Simulation summary

Calculations on C7Mo2Si2Ti3 [R3m, no. 160] (biaxially strained by -0.75% in the (0001) plane) with hybrid DFT (HSE06) yield an energy relative to the unstrained cell of 1.662 meV/atom and a mean in-plane stress, positive in tension of -3.007 GPa.
With SevenNet-l3i5 (machine-learned potential), we obtain for Al2Se4Zn [P-42m, no. 111] (uniaxial strain ε = -0.75% along [110]) an energy relative to the unstrained cell of 0.310 meV/atom and a uniaxial stress, positive in tension of -0.537 GPa.
Calculations on GaSb (biaxially strained by -2% in the (001) plane) with mBEEF yield an energy relative to the unstrained cell of 2.844 meV/atom and a mean in-plane stress, positive in tension of -0.989 GPa.
Calculations on rock-salt NZr [Fm-3m, no. 225] (shear strain of +4.5% between the [001] and [110] directions) with hybrid DFT (HSE06) (remark: doubtful) yield an energy relative to the unstrained cell of 8.441 meV/atom.
Calculations on chalcopyrite N2SnZn (biaxially strained by -1% in the (001) plane) with PET-MAD-S 1.6 (machine-learned potential) yield an energy relative to the unstrained cell of 1.400 meV/atom and a mean in-plane stress, positive in tension of -1.686 GPa.
Calculations on K2Li2O4Pt [C2/m, no. 12] (uniaxial strain ε = +0.5% along [001]) with DFT (r2SCAN) yield an energy relative to the unstrained cell of 0.094 meV/atom and a uniaxial stress, positive in tension of 0.490 GPa.
With MS1, we obtain for HP-clinoenstatite MgO3Si (biaxially strained by -0.75% in the (001) plane) an energy relative to the unstrained cell of 0.928 meV/atom and a mean in-plane stress, positive in tension of -1.609 GPa.
With DFT (r2SCAN), we obtain for F5InSn [Immm, no. 71] (+1.5% equibiaxial strain in (001), other strain components zero) an energy relative to the unstrained cell of 2.798 meV/atom and a mean in-plane stress, positive in tension of 1.386 GPa.
With DFT-PBEsol, we obtain for CsF5K2Rb2 [C2/m, no. 12] (uniaxial strain ε = -2% along [001]) an energy relative to the unstrained cell of 0.756 meV/atom and a uniaxial stress, positive in tension of -0.548 GPa.
With DFT-PBEsol, we obtain for PbS4Sn2Zn [Cm, no. 8] (biaxially strained by +3% in the (100) plane) an energy relative to the unstrained cell of 6.799 meV/atom and a mean in-plane stress, positive in tension of 1.456 GPa.
Calculations on Ge2STe [Cm] (+1% biaxial strain in the (001) plane) with DFT (r2SCAN) (remark: doubtful: it relaxed to a cell whose proportions differ from the given one's by over 8%) yield an energy relative to the unstrained cell of 0.761 meV/atom and a mean in-plane stress, positive in tension of 0.475 GPa.
Calculations on Al2InN4Sc [P2/m, no. 10] (+2% equibiaxial strain in (001), other strain components zero) with MACE-MPA-0 (machine-learned potential) yield an energy relative to the unstrained cell of 13.12 meV/atom and a mean in-plane stress, positive in tension of 9.710 GPa.
Calculations on AuC2N3 [Cmcm] (+2.4% biaxial strain in the (001) plane) with r2SCAN+rVV10 yield an energy relative to the unstrained cell of 1.821 meV/atom and a mean in-plane stress, positive in tension of 0.835 GPa.
With DFT (LDA), we obtain for CsF6RbTe [P3, no. 143] (+1% equibiaxial strain in (0001), other strain components zero) an energy relative to the unstrained cell of 0.878 meV/atom and a mean in-plane stress, positive in tension of 0.717 GPa.
Calculations on O3W [Pbcn, no. 60] (uniaxial strain ε = -1% along [100]) with DFT-PBEsol yield an energy relative to the unstrained cell of 0.169 meV/atom and a uniaxial stress, positive in tension of 0.681 GPa.
Calculations on Mg2O3Zn [Immm, no. 71] (uniaxial strain ε = +0.8% along [001]) with DFT-PBEsol yield an energy relative to the unstrained cell of 0.396 meV/atom and a uniaxial stress, positive in tension of 2.094 GPa.
Calculations on AsBeCs2PRb2 [R3m, no. 160] (biaxially strained by +0.75% in the (0001) plane) with PET-OMat-S (machine-learned potential) yield an energy relative to the unstrained cell of 0.406 meV/atom and a mean in-plane stress, positive in tension of 0.210 GPa.
Calculations on CdS3TeZn3 [Cm, no. 8] (uniaxial strain ε = +3% along [100]) with DFT (r2SCAN) yield an energy relative to the unstrained cell of 4.391 meV/atom and a uniaxial stress, positive in tension of 2.050 GPa.
With DFT (LDA), we obtain for As2BrIZn4 [I-4, no. 82] (+1.6% equibiaxial strain in (100), other strain components zero) an energy relative to the unstrained cell of 3.969 meV/atom and a mean in-plane stress, positive in tension of 1.532 GPa.
Calculations on FeNi10Pt [C2/m, no. 12] (uniaxial strain ε = -1.6% along [010]) with SevenNet-0 (machine-learned potential) yield an energy relative to the unstrained cell of 0.919 meV/atom and a uniaxial stress, positive in tension of -1.574 GPa.
With TM, we obtain for Mg3MoP4 [Pmn21] (+0.5% uniaxial strain along [100]) an energy relative to the unstrained cell of 0.059 meV/atom and a uniaxial stress, positive in tension of 0.165 GPa.
Calculations on CaOSZn [P63mc, no. 186] (uniaxial strain ε = +0.75% along [11-20]) with SCAN+rVV10 yield an energy relative to the unstrained cell of 0.244 meV/atom and a uniaxial stress, positive in tension of 0.658 GPa.
With DFT-PBEsol, we obtain for F2Ga2MoO8W [P-4m2, no. 115] (uniaxial strain ε = -0.8% along [100]) an energy relative to the unstrained cell of 0.476 meV/atom and a uniaxial stress, positive in tension of -1.446 GPa.
Calculations on CoZnZr [Cmcm, no. 63] (uniaxial ε_[001] = +1.6%, ε⊥ = 0) with MACE-MPA-0 (machine-learned potential) yield an energy relative to the unstrained cell of 2.686 meV/atom and a uniaxial stress, positive in tension of 3.381 GPa.